compound  symmetry  system  functional  remark  vertical emission energy for radiative electron capture at charge state +1 [eV]  vertical photoionization energy for electron emission from charge state 0 [eV]
monoclinic hafnia  P2₁/c, monoclinic  bismuth-for-hafnium substitution, net magnetization 0 μB (q = +1), 1 μB (q = 0)  r2SCAN  one charge is never the lowest (negative U); such energies were too low in their lab check  2.19  4.11